| Crystal | System | Functional | Remark | Result |
|---|---|---|---|---|
| CH3F(ads) → CH3(ads) + F(ads) on TiN(100) with mixed N/Ti termination | - | optB88-vdW//rev-vdW-DF2 | the same calculation in rev-vdW-DF2 missed its lab check | activation barrier relative to the adsorbed reactant 0.60 eV; energy of the activated complex relative to the reactant in the gas phase 0.15 eV |
| He/1H-WSe2 (one He atom, pristine free-standing monolayer) | in its well within the opening | rev-vdW-DF2 on r2SCAN+rVV10 geometries | - | size of the largest atomic moment that opposes the main one (in its PAW sphere) 0.32 μB; size of the largest atomic moment (in its PAW sphere) 0.32 μB |